{"compound": "Al3BO6", "space_group": "P1", "method": "r²SCAN", "mean atomic volume [A^3/atom]": 8.4}
{"compound": "Na5Te3", "space_group": "I4/m", "method": "r²SCAN+rVV10", "E_f [eV/atom]": -0.97}
{"compound": "BiFeO3", "space_group": "Pmc21", "method": "r²SCAN+U", "net magnetic moment μ [μB/atom]": 0.00, "measured": "BiFeO3 (perovskite): saturation moment per atom = 0.01 μB (in a saturating field, 5 K, weak ferromagnetism of canted antiferromagnet, epitaxial film, SQUID magnetometry)"}
{"compound": "cubic thallium hafnium chloride", "method": "PBE", "net magnetic moment μ [μB/atom]": 0.00}
{"compound": "Li2MgTiO4", "space_group": "I-4m2", "method": "HSE06", "theoretical Eg^dir [eV]": 3.52}
{"compound": "manganese(III) fluoride (MnF3)", "space_group": "C2/c", "method": "r²SCAN+U", "mass per unit volume [g cm⁻³]": 3.66, "energy relative to the most stable decomposition products [meV per atom]": -91, "measured": "density = 3.701 g/cm³ (monoclinic, VF3 type, powder, 291 K, X-ray diffraction)"}
{"compound": "BaSrCe2O6", "space_group": "R3", "method": "r²SCAN", "mass per unit volume [g cm⁻³]": 5.68, "energy relative to the most stable decomposition products [meV per atom]": 59, "cohesive energy per atom [eV/atom]": 6.26}
{"compound": "O3-type potassium chromite", "method": "HSE06", "theoretical Eg^dir [eV]": 4.93}
{"compound": "Rb5I3BrCl", "space_group": "R3m", "method": "r²SCAN+rVV10", "theoretical Eg^dir [eV]": 4.22}
{"compound": "Li2CdZnP2", "space_group": "P3m1", "method": "HSE06", "theoretical Eg^dir [eV]": 1.60}
{"compound": "Rb2Ni5Se5", "space_group": "I4/m", "method": "PBEsol", "mass per unit volume [g cm⁻³]": 5.68, "density of states at the Fermi energy [per eV per atom]": 1.20}
{"compound": "ThFeCo3B", "space_group": "P6/mmm", "method": "r²SCAN", "site magnetic moment (max.) [Bohr magnetons]": 2.86, "saturation magnetic polarisation Js [T]": 0.63, "abs(P(EF)) [%]": 33, "energy change from FM to the most stable non-FM ordering [meV per magnetic atom]": 22}